DFT results

Formula, Space group, System, Functional, Average distance from Si to its 4 nearest neighbors [angstrom], Average distance from Ge to its 4 nearest neighbors [angstrom]
Na4SiGeO6, Cm, 1 + 1 superlattice, DFT-LDA, 1.645, 1.759